{"formula": "RuAl (ruthenium aluminide)", "sg": "Pm3̄m", "case": "atomic hydrogen adsorbed on the (110) surface, unreconstructed, with the step along [1-11], on the vicinal (5 4 -1) surface with terraces 10.9 Å wide, one H per 10.3 Å of step, with H at the step, bonded to 1 Ru of the step's edge", "xc": "PBEsol", "remark": "not checked against measurements; on a coarse k-mesh; may be a saddle", "energy above its best site at the step (the lower of its 2 distinct values) [eV]": 0.15, "energy above its best site at the step (the higher of its 2 distinct values) [eV]": 0.21}
{"formula": "interstitial Al at the Σ5 (210)[001] symmetric tilt grain boundary in rock-salt TiN", "case": "most stable interstitial site, one solute atom per 0.80 nm²", "xc": "r2SCAN", "remark": "not checked against measurements", "segregation energy from an interstitial site in bulk TiN (negative if bound) [eV]": -7.36}
{"formula": "SiClF* → SiCl* + F* on Si-terminated HfSi(210) (b < c < a)", "xc": "harmonic transition-state theory on RPBE//rev-vdW-DF2", "log10 of the forward rate constant in s⁻¹ (200 °C)": 7.2, "log10 of the forward rate constant in s⁻¹ (300 °C)": 8.2, "log10 of the forward rate constant in s⁻¹ (400 °C)": 8.9, "log10 of the backward rate constant in s⁻¹ (300 °C, per site at unit coverages)": 6.2}
{"formula": "α-alumina", "sg": "R3̄c", "case": "pair made of a substitutional fluorine impurity at the oxygen site and a substitutional carbon impurity at the oxygen site, charge +1, spin 1, about C1 symmetry, nucleus: Al with 5 O at 1.82 to 2.09 Å and 1 C at 2.10 Å, 2.1 Å from the atom with the most spin", "xc": "HSE06", "remark": "the ground state is unsure; the isotropic part lacks core polarization", "principal ²⁷Al hyperfine value (smallest in size) [MHz]": 24.8, "principal ²⁷Al hyperfine value (middle in size) [MHz]": 25.0, "principal ²⁷Al hyperfine value (largest in size) [MHz]": 41.2}
{"formula": "SiH2I2 adsorbed on Si-terminated CoSi2(111) precovered with 1.8 PF3 per nm²", "case": "1.12 nm² cell", "xc": "optB88-vdW//rev-vdW-DF2", "remark": "the same calculation in rev-vdW-DF2 missed its lab check on clean surfaces", "adsorption energy (negative if bound) [eV]": -0.80, "change in adsorption energy from the clean surface (positive if weaker) [eV]": -0.17}
{"formula": "wurtzite GaN", "sg": "P63mc", "case": "Mn on Ga's site next to Zn on Ga's site, charge -1, spin 2, about Cs symmetry, nucleus: Ga with 4 N at 1.91 to 1.96 Å, 3.17 Å from the atom with the most spin, mean of 2 alike", "xc": "PBEsol on HSE06 geometries", "remark": "the isotropic part lacks core polarization", "isotropic ⁶⁹Ga hyperfine coupling a [MHz]": 31.9, "axial ⁶⁹Ga hyperfine coupling b (A∥ = a + 2b) [MHz]": 1.87}
{"formula": "OH adsorbed on the graphite(0001) surface", "case": "coverage 0.77 per nm², intact", "xc": "r2SCAN+rVV10", "deformation energy of the surface [eV]": 1.17, "deformation energy of the adsorbate [eV]": 0.00, "interaction energy of the deformed adsorbate and surface [eV]": -1.76, "nonlocal dispersion term of the adsorption energy [eV]": -0.11, "zero-point energy change on adsorption [eV]": 0.16, "highest harmonic wavenumber of the adsorbate [cm-1]": 3740}
{"formula": "amorphous Ga-Zn mixed oxide with a molar Ga-to-Zn ratio of 5:1", "case": "O atom (bonded to 2 Ga and 1 Zn; 3.74 Å from the defect) at interstitial H (charge -1; as a hydroxyl; nearest metals Ga at 2.2 Å, Zn at 2.5 Å, Ga at 2.5 Å, Ga at 2.7 Å and Ga at 3.1 Å)", "xc": "r2SCAN", "remark": "not checked against measurements; a learned potential made the glass; metals trap two of the electrons; includes a lasting rearrangement of the glass; without the cell's charged background, about 0.2 eV higher per unit of positive charge; with the core hole its sign may differ", "initial-state O 1s binding-energy shift (relative to its element's mean in the defect-free film) [eV]": -0.13, "initial-state O 1s binding-energy shift (relative to the same atom without the defect) [eV]": -0.12}
{"formula": "B1 magnesium oxide", "case": "substitutional boron impurity at the magnesium site, neutral, 1 unpaired electron, B relaxed off the site", "xc": "PBEsol (partly with r2SCAN force constants) + T-matrix", "remark": "not checked against measurements; leaves out scattering by the defect's spin or reorientation", "lowest resonant phonon-scattering frequency (sharp or broad, from the scattering phase shifts) [THz]": 6.4}
{"formula": "monoclinic hafnium oxide", "sg": "P2₁/c", "case": "pair made of the lithium interstitial and a substitutional strontium impurity at the hafnium site, net spin 1 μB at charge +2 and 0 μB at charge +1", "xc": "DD-r2SCAN", "remark": "the host also self-traps holes; such values missed their lab check", "vertical photoionization energy (hole release from charge +2) [eV]": 2.23}
{"formula": "amorphous Ga-Zn mixed oxide with a molar Ga-to-Zn ratio of 1:5", "case": "O atom (neighbours Zn at 1.95 Å (which has 4 O), Zn at 1.95 Å (4 O), Zn at 1.96 Å (4 O), Zn at 2.05 Å (4 O)), defect-free, quenched sample 4, 1 eV broadening, energy scale calibrated to ZnO's measured peak", "xc": "r2SCAN with a full core hole", "remark": "not checked against measurements; a learned potential made the glass", "peak cross-section of the O K-edge absorption (1st of 2 peaks) [Mb]": 1.16, "peak cross-section of the O K-edge absorption (2nd of 2 peaks) [Mb]": 1.09}
{"formula": "4H-SiC", "sg": "P63mc", "case": "N on C's site next to a vacancy of C, on the hexagonal site of C and the quasi-cubic site of C, net spin 1 μB at charge 0 and 0 μB at charge -1", "xc": "HSE06", "remark": "such barriers missed their lab check, and real ones can be far lower", "classical capture barrier from the configuration-coordinate curves (electron capture at charge 0) [eV]": 0.15, "Marcus capture barrier (electron capture at charge 0) [eV]": 0.15, "Marcus capture barrier (hole capture at charge -1) [eV]": 1.32}